Computed values

Y6Ir2O (space group P21/c) | r²SCAN | bulk modulus: 76 GPa
Pt₇Sn₈OsS₈ (space group P1) | r²SCAN | bulk modulus: 123 GPa
AcC₂ (space group I4/mmm) | r2SCAN+rVV10 | bulk modulus: 92 GPa
perovskite CaMoO₃ | r2SCAN+U | bulk modulus: 178 GPa